Cd₆Hg₂S₇Se (P3m1), +2% biaxial strain in the (11-20) plane by HSE => calculated E_gap 1.13 eV
MoZnBa₂O₆ (Fm3̄m) by HSE06+BSE => EB of the lowest-lying direct exciton 1.061 eV, energy of the first bright exciton 3.212 eV, energy at which optical absorption first reaches 10 per micrometre 3.102 eV, reflectance at 589 nm 15.39 %, refractive index at a wavelength of 589 nm 2.292